First-principles data

Ga₂BaSb₂O₇ (R32, No. 155), holes in the valence band / HSE06 with spin–orbit coupling / Seebeck coefficient at 900 K (doping 1e+18 per cm³): 755 μV/K / Seebeck coefficient at 900 K (doping 1e+19 per cm³): 557 μV/K / Seebeck coefficient at 900 K (doping 1e+20 per cm³): 362 μV/K / Seebeck coefficient at 900 K (doping 1e+21 per cm³): 183 μV/K
alpha-Mg2V2O7 (P21/c), electrons / HSE06 with spin–orbit coupling (remark: The electrons are so heavy that they may hop rather than move in bands, which the calculation assumes) / Seebeck coefficient at 900 K (doping 1e+18 per cm³): -908 μV/K / Seebeck coefficient at 900 K (doping 1e+19 per cm³): -710 μV/K / Seebeck coefficient at 900 K (doping 1e+20 per cm³): -511 μV/K / Seebeck coefficient at 900 K (doping 1e+21 per cm³): -313 μV/K
phenacite (beryllium silicate), electron transport / HSE06 with spin–orbit coupling / Seebeck coefficient at 900 K (doping 1e+18 per cm³): -549 μV/K / Seebeck coefficient at 900 K (doping 1e+19 per cm³): -352 μV/K / Seebeck coefficient at 900 K (doping 1e+20 per cm³): -168 μV/K
BeZn₂MgO₄ (I4̄2m, No. 121), electron transport / HSE06 with spin–orbit coupling / Seebeck coefficient at 900 K (doping 1e+18 per cm³): -498 μV/K / Seebeck coefficient at 900 K (doping 1e+19 per cm³): -303 μV/K / Seebeck coefficient at 900 K (doping 1e+20 per cm³): -128 μV/K
CaSeO3 (P21/c), electrons / HSE06 with spin–orbit coupling / Seebeck coefficient at 900 K (doping 1e+18 per cm³): -726 μV/K / Seebeck coefficient at 900 K (doping 1e+19 per cm³): -528 μV/K / Seebeck coefficient at 900 K (doping 1e+20 per cm³): -331 μV/K / Seebeck coefficient at 900 K (doping 1e+21 per cm³): -148 μV/K
CdBaSbF (P4/nmm, No. 129), electron transport / r2SCAN with spin–orbit coupling (remark: The undoped crystal's own electrons and holes change the coefficient by 10 μV/K or more up to 10¹⁸ per cm³ at 600 K and up to 10¹⁹ at 900 K, and the second set's often at heavier doping and lower temperature too. Those values hang on the gap, and on giving electrons and holes the same relaxation time. r2SCAN usually makes a gap too narrow. HSE06 gives these bands a gap of 0.65 eV) / Seebeck coefficient at 900 K (doping 1e+18 per cm³): -146 μV/K / Seebeck coefficient at 900 K (doping 1e+19 per cm³): -230 μV/K / Seebeck coefficient at 900 K (doping 1e+20 per cm³): -114 μV/K
Cs3Bi2Br9 (P-3m1), holes / HSE06 with spin–orbit coupling / Seebeck coefficient at 900 K (doping 1e+18 per cm³): 677 μV/K / Seebeck coefficient at 900 K (doping 1e+19 per cm³): 478 μV/K / Seebeck coefficient at 900 K (doping 1e+20 per cm³): 279 μV/K / Seebeck coefficient at 900 K (doping 1e+21 per cm³): 75 μV/K
CuCaSF (P4/nmm, No. 129), holes in the valence band / HSE06 with spin–orbit coupling / Seebeck coefficient at 900 K (doping 1e+18 per cm³): 760 μV/K / Seebeck coefficient at 900 K (doping 1e+19 per cm³): 561 μV/K / Seebeck coefficient at 900 K (doping 1e+20 per cm³): 363 μV/K / Seebeck coefficient at 900 K (doping 1e+21 per cm³): 165 μV/K
stephanite (Ag₅SbS₄), electron transport / HSE06 with spin–orbit coupling / Seebeck coefficient at 900 K (doping 1e+18 per cm³): -533 μV/K / Seebeck coefficient at 900 K (doping 1e+19 per cm³): -340 μV/K / Seebeck coefficient at 900 K (doping 1e+20 per cm³): -177 μV/K / Seebeck coefficient at 900 K (doping 1e+21 per cm³): -74 μV/K
cubic magnesium silicide, holes in the valence band / HSE06 with spin–orbit coupling / Seebeck coefficient at 900 K (doping 1e+18 per cm³): 26 μV/K / Seebeck coefficient at 900 K (doping 1e+19 per cm³): 336 μV/K / Seebeck coefficient at 900 K (doping 1e+20 per cm³): 298 μV/K / Seebeck coefficient at 900 K (doping 1e+21 per cm³): 122 μV/K
Pt₃DyB (P4mm, No. 99), electron transport / r2SCAN with spin–orbit coupling (remark: The undoped crystal's own electrons and holes change the coefficient by 10 μV/K or more up to 10²¹ per cm³ at 300 K, up to 10²¹ at 600 K and up to 10²¹ at 900 K, and the second set's often at heavier doping and lower temperature too. Those values hang on the overlap, and on giving electrons and holes the same relaxation time. r2SCAN can close a real gap. In the DFT code and without spin-orbit coupling, HSE06 gives these bands no gap) / Seebeck coefficient at 900 K (doping 1e+18 per cm³): 0 μV/K / Seebeck coefficient at 900 K (doping 1e+19 per cm³): 0 μV/K / Seebeck coefficient at 900 K (doping 1e+20 per cm³): -1 μV/K / Seebeck coefficient at 900 K (doping 1e+21 per cm³): -5 μV/K
BiAg₃S₃ (R3c, No. 161), holes in the valence band / HSE06 with spin–orbit coupling / Seebeck coefficient at 900 K (doping 1e+18 per cm³): 548 μV/K / Seebeck coefficient at 900 K (doping 1e+19 per cm³): 353 μV/K / Seebeck coefficient at 900 K (doping 1e+20 per cm³): 169 μV/K
MgHgS2 (P-4m2), electrons / HSE06 with spin–orbit coupling / Seebeck coefficient at 900 K (doping 1e+18 per cm³): -432 μV/K / Seebeck coefficient at 900 K (doping 1e+19 per cm³): -240 μV/K / Seebeck coefficient at 900 K (doping 1e+20 per cm³): -89 μV/K
tribarium silicate (Ba₃SiO₅) (I4/mcm, No. 140), holes in the valence band / HSE06 with spin–orbit coupling / Seebeck coefficient at 900 K (doping 1e+18 per cm³): 826 μV/K / Seebeck coefficient at 900 K (doping 1e+19 per cm³): 628 μV/K / Seebeck coefficient at 900 K (doping 1e+20 per cm³): 430 μV/K / Seebeck coefficient at 900 K (doping 1e+21 per cm³): 231 μV/K
Zr₃HfS₈ (R3̄m, No. 166), electron transport / HSE06 with spin–orbit coupling / Seebeck coefficient at 900 K (doping 1e+18 per cm³): -691 μV/K / Seebeck coefficient at 900 K (doping 1e+19 per cm³): -493 μV/K / Seebeck coefficient at 900 K (doping 1e+20 per cm³): -298 μV/K / Seebeck coefficient at 900 K (doping 1e+21 per cm³): -125 μV/K
CuBaN (C2/c, No. 15), electron transport / r2SCAN with spin–orbit coupling (remark: The undoped crystal's own electrons and holes change the coefficient by 10 μV/K or more up to 10¹⁹ per cm³ at 300 K, up to 10²⁰ at 600 K and up to 10²⁰ at 900 K, and the second set's often at heavier doping and lower temperature too. Those values hang on the gap, and on giving electrons and holes the same relaxation time. r2SCAN can close a real gap. HSE06 gives these bands a gap of 0.55 eV) / Seebeck coefficient at 900 K (doping 1e+18 per cm³): -76 μV/K / Seebeck coefficient at 900 K (doping 1e+19 per cm³): -78 μV/K / Seebeck coefficient at 900 K (doping 1e+20 per cm³): -90 μV/K
Ba2AlSbO6 (Fm-3m), holes / HSE06 with spin–orbit coupling / Seebeck coefficient at 900 K (doping 1e+18 per cm³): 847 μV/K / Seebeck coefficient at 900 K (doping 1e+19 per cm³): 648 μV/K / Seebeck coefficient at 900 K (doping 1e+20 per cm³): 450 μV/K / Seebeck coefficient at 900 K (doping 1e+21 per cm³): 255 μV/K
Zn₂Cd₂Te₃Se (C2, No. 5), holes in the valence band / r2SCAN with spin–orbit coupling / Seebeck coefficient at 900 K (doping 1e+18 per cm³): 627 μV/K / Seebeck coefficient at 900 K (doping 1e+19 per cm³): 431 μV/K / Seebeck coefficient at 900 K (doping 1e+20 per cm³): 242 μV/K / Seebeck coefficient at 900 K (doping 1e+21 per cm³): 97 μV/K
BeZn₃S₄ (I4̄2m, No. 121), electron transport / r2SCAN with spin–orbit coupling / Seebeck coefficient at 900 K (doping 1e+18 per cm³): -490 μV/K / Seebeck coefficient at 900 K (doping 1e+19 per cm³): -299 μV/K / Seebeck coefficient at 900 K (doping 1e+20 per cm³): -163 μV/K
InGa2As3 (Cc), electrons / r2SCAN with spin–orbit coupling (remark: The undoped crystal's own electrons and holes change the coefficient by 10 μV/K or more up to 10¹⁸ per cm³ at 900 K, and the second set's often at heavier doping and lower temperature too. Those values hang on the gap, and on giving electrons and holes the same relaxation time. r2SCAN usually makes a gap too narrow. HSE06 gives these bands a gap of 0.91 eV) / Seebeck coefficient at 900 K (doping 1e+18 per cm³): -246 μV/K / Seebeck coefficient at 900 K (doping 1e+19 per cm³): -122 μV/K
half-Heusler RuVSb, electron transport / r2SCAN with spin–orbit coupling (remark: The undoped crystal's own electrons and holes change the coefficient by 10 μV/K or more up to 10¹⁹ per cm³ at 600 K and up to 10²⁰ at 900 K, and the second set's often at heavier doping and lower temperature too. Those values hang on the gap, and on giving electrons and holes the same relaxation time. HSE06 gives these bands a gap of 1.05 eV) / Seebeck coefficient at 900 K (doping 1e+18 per cm³): -34 μV/K / Seebeck coefficient at 900 K (doping 1e+19 per cm³): -90 μV/K / Seebeck coefficient at 900 K (doping 1e+20 per cm³): -287 μV/K / Seebeck coefficient at 900 K (doping 1e+21 per cm³): -192 μV/K
Rb₃SiF₇ (P4/mbm, No. 127), electron transport / HSE06 with spin–orbit coupling / Seebeck coefficient at 900 K (doping 1e+18 per cm³): -547 μV/K / Seebeck coefficient at 900 K (doping 1e+19 per cm³): -350 μV/K / Seebeck coefficient at 900 K (doping 1e+20 per cm³): -164 μV/K
SrGa2Te4 (I422), holes / r2SCAN with spin–orbit coupling (remark: The undoped crystal's own electrons and holes change the coefficient by 10 μV/K or more up to 10¹⁸ per cm³ at 600 K and up to 10¹⁹ at 900 K, and the second set's often at heavier doping and lower temperature too. Those values, of which some even have their sign reversed, hang on the gap, and on giving electrons and holes the same relaxation time. r2SCAN usually makes a gap too narrow. HSE06 gives these bands a gap of 0.71 eV) / Seebeck coefficient at 900 K (doping 1e+18 per cm³): -99 μV/K / Seebeck coefficient at 900 K (doping 1e+19 per cm³): 227 μV/K / Seebeck coefficient at 900 K (doping 1e+20 per cm³): 256 μV/K / Seebeck coefficient at 900 K (doping 1e+21 per cm³): 117 μV/K
Ba3SnO4 (Pmn21), electrons / r2SCAN with spin–orbit coupling / Seebeck coefficient at 900 K (doping 1e+18 per cm³): -719 μV/K / Seebeck coefficient at 900 K (doping 1e+19 per cm³): -521 μV/K / Seebeck coefficient at 900 K (doping 1e+20 per cm³): -326 μV/K / Seebeck coefficient at 900 K (doping 1e+21 per cm³): -144 μV/K
TeSe (P1, No. 1), holes in the valence band / r2SCAN with spin–orbit coupling (remark: The undoped crystal's own electrons and holes change the coefficient by 10 μV/K or more up to 10¹⁸ per cm³ at 600 K and up to 10¹⁹ at 900 K, and the second set's often at heavier doping and lower temperature too. Those values hang on the gap, and on giving electrons and holes the same relaxation time. r2SCAN usually makes a gap too narrow. HSE06 gives these bands a gap of 0.86 eV) / Seebeck coefficient at 900 K (doping 1e+18 per cm³): 175 μV/K / Seebeck coefficient at 900 K (doping 1e+19 per cm³): 429 μV/K / Seebeck coefficient at 900 K (doping 1e+20 per cm³): 291 μV/K / Seebeck coefficient at 900 K (doping 1e+21 per cm³): 117 μV/K
orthorhombic lithium titanyl phosphate, holes in the valence band / HSE06 with spin–orbit coupling / Seebeck coefficient at 900 K (doping 1e+18 per cm³): 794 μV/K / Seebeck coefficient at 900 K (doping 1e+19 per cm³): 595 μV/K / Seebeck coefficient at 900 K (doping 1e+20 per cm³): 397 μV/K / Seebeck coefficient at 900 K (doping 1e+21 per cm³): 200 μV/K
strontium disulfide (SrS₂) (I4/mcm, No. 140), electron transport / HSE06 with spin–orbit coupling / Seebeck coefficient at 900 K (doping 1e+18 per cm³): -746 μV/K / Seebeck coefficient at 900 K (doping 1e+19 per cm³): -548 μV/K / Seebeck coefficient at 900 K (doping 1e+20 per cm³): -352 μV/K / Seebeck coefficient at 900 K (doping 1e+21 per cm³): -174 μV/K
bismuth sulfate (Bi₂(SO₄)₃) (R3̄, No. 148), electron transport / r2SCAN with spin–orbit coupling / Seebeck coefficient at 900 K (doping 1e+18 per cm³): -726 μV/K / Seebeck coefficient at 900 K (doping 1e+19 per cm³): -528 μV/K / Seebeck coefficient at 900 K (doping 1e+20 per cm³): -329 μV/K / Seebeck coefficient at 900 K (doping 1e+21 per cm³): -124 μV/K
NiZrSi (Pnma, No. 62), holes in the valence band / r2SCAN with spin–orbit coupling (remark: The undoped crystal's own electrons and holes change the coefficient by 10 μV/K or more up to 10²¹ per cm³ at 300 K, up to 10²¹ at 600 K and up to 10²¹ at 900 K, and the second set's often at heavier doping and lower temperature too. Those values, of which some even have their sign reversed, hang on the overlap, and on giving electrons and holes the same relaxation time. HSE06 gives these bands no gap) / Seebeck coefficient at 900 K (doping 1e+18 per cm³): -56 μV/K / Seebeck coefficient at 900 K (doping 1e+19 per cm³): -56 μV/K / Seebeck coefficient at 900 K (doping 1e+20 per cm³): -53 μV/K / Seebeck coefficient at 900 K (doping 1e+21 per cm³): -14 μV/K
NaBe4SbO7 (P63mc), holes / HSE06 with spin–orbit coupling / Seebeck coefficient at 900 K (doping 1e+18 per cm³): 855 μV/K / Seebeck coefficient at 900 K (doping 1e+19 per cm³): 657 μV/K / Seebeck coefficient at 900 K (doping 1e+20 per cm³): 459 μV/K / Seebeck coefficient at 900 K (doping 1e+21 per cm³): 261 μV/K
TaGaBaO₅ (C2/c, No. 15), holes in the valence band / r2SCAN with spin–orbit coupling / Seebeck coefficient at 900 K (doping 1e+18 per cm³): 832 μV/K / Seebeck coefficient at 900 K (doping 1e+19 per cm³): 634 μV/K / Seebeck coefficient at 900 K (doping 1e+20 per cm³): 436 μV/K / Seebeck coefficient at 900 K (doping 1e+21 per cm³): 241 μV/K
NiW₂B₂ (Immm, No. 71), electron transport / r2SCAN with spin–orbit coupling (remark: The undoped crystal's own electrons and holes change the coefficient by 10 μV/K or more up to 10²¹ per cm³ at 300 K, up to 10²¹ at 600 K and up to 10²¹ at 900 K, and the second set's often at heavier doping and lower temperature too. Those values, of which some even have their sign reversed, hang on the overlap, and on giving electrons and holes the same relaxation time. r2SCAN can close a real gap. HSE06 gives these bands no gap) / Seebeck coefficient at 900 K (doping 1e+18 per cm³): 15 μV/K / Seebeck coefficient at 900 K (doping 1e+19 per cm³): 15 μV/K / Seebeck coefficient at 900 K (doping 1e+20 per cm³): 13 μV/K / Seebeck coefficient at 900 K (doping 1e+21 per cm³): -4 μV/K